First-principles data

Crystal & Symmetry & System & Theory & Computed E$_{g}$ [eV] \\
\hline
VNi$_{3}$ & - & (10$\bar{1}$0)-oriented film, thickness of about 8 Å, with substitution of the outermost Ni by Pd & BEEF-vdW & 0.00 \\
FeCoGa (100) surface & I4mm, #107 & 7.1 Å thick & PBEsol+DMFT & 0.00 \\
Sc$_{5}$BiSe$_{4}$ & Immm, #71 & - & HSEsol & 0.00 \\
NaPdTl$_{2}$F$_{6}$ (100) surface & I4/mmm, #139 & 5.9 Å thick & HSE06 hybrid DFT & 0.00 \\